- cubic perovskite CaH3Pd: DFT (r2SCAN) absorption of a small sphere in water (400 to 700 nm) 47 μm²/μm³, absorption of a small sphere in water (700 to 1350 nm) 5.7 μm²/μm³
- triclinic C12H12Br3N2Sb (P-1): r2SCAN+rVV10 energy of formation -0.13 eV per atom
- MgMn3Pd12 (P4/mmm): DFT (r2SCAN) states at the Fermi level 0.86 per eV per atom
- monoclinic Se2Te5Y5 (C2/m): r2SCAN+rVV10 states at the Fermi level 0.16 per eV per atom
- triclinic C4H12F2Ga2N2O8P2 (P-1): r2SCAN+rVV10 field gradient Vzz (N) -2.14 ×10²¹ V/m², field gradient's asymmetry (N) 0.89, quadrupole coupling size (N) 1.06 MHz, highest NQR line (N) 1.03 MHz, field gradient Vzz (Ga) -2.37 ×10²¹ V/m², field gradient's asymmetry (Ga) 0.53
- LaScAl6 (P-6m2): DFT (r2SCAN) nearest neighbours (Al–Al) 2.68 Å, nearest neighbours (Sc–Al) 3.05 Å, nearest neighbours (La–Al) 3.11 Å
- Na3RhF7 (Cm): DFT (r2SCAN) energy above hull 56 meV/atom, cohesive energy 3.77 eV/atom, density 3.42 g/cm³
- rhombohedral AlCu2Y (R-3m): DFT (r2SCAN) nearest neighbours (Cu–Al) 2.52 Å, nearest neighbours (Y–Cu) 2.77 Å
- monoclinic Ba2Bi2O13Si4 (C2/c): DFT (r2SCAN) electrons per atom (filled shells, Si 3p) 0.9, band centre from the valence band top (filled shells, Si 3p) -4.52 eV, electrons per atom (filled shells, O 2p) 5.2, band centre from the valence band top (filled shells, O 2p) -2.78 eV
- triclinic C18H19NO2 (P-1): r2SCAN+rVV10 electrons per atom (filled shells, C 2p) 2.8, band centre from the valence band top (filled shells, C 2p) -4.24 eV, electrons per atom (filled shells, H 1s) 0.7, band centre from the valence band top (filled shells, H 1s) -4.87 eV, electrons per atom (filled shells, O 2p) 4.6, band centre from the valence band top (filled shells, O 2p) -2.89 eV
- cubic K3MnO4 (P213): r2SCAN+U density 2.84 g/cm³ [experimental value: K3MnO4 (phase not stated): density 2.78 g/cm³]
- orthorhombic Ag2S4SnTi (Pmn21): DFT (r2SCAN) volume 23.9 Å³ per atom
- orthorhombic Au4Sc2Zn5 (Fmmm): DFT (r2SCAN) resistivity times mean free path along worst axis 34.9 ×10⁻¹⁶ Ω m²
- tetragonal PuRh2Si2 (I4/mmm): DFT (r2SCAN) states at the Fermi level 0.52 per eV per atom
- orthorhombic Ga8Sr3 (Immm): DFT (r2SCAN) wavelength (dip in reflectance) 400 nm, reflectance (dip in reflectance) 50 %
- triclinic As2O11Te3 (P-1): r2SCAN+rVV10 bulk over shear modulus 1.82, longitudinal sound speed 3.59 km/s, transverse sound speed 2.02 km/s, mean sound speed 2.25 km/s, Debye temperature 275 K, minimum lattice thermal conductivity 0.72 W/(m K)